Simulation summary

Compound & Symmetry & Case & Functional & Change of the cell's net moment with one Cl atom added [μB] \\
\hline
Sc$_2$ZrN$_3$ & Immm & Cl$_{i}$ defect & r2SCAN & 0.00 \\
NiPdSi$_2$ & P2$_1$/m & Cl$_{i}$ defect & r2SCAN & 0.00 \\
Zr2GaC & P63/mmc & interstitial Cl & r2SCAN & 0.00 \\
Ruddlesden–Popper Sr$_4$Ti$_3$O$_{10}$ & - & Cl$_{i}$ defect & r2SCAN & 1 \\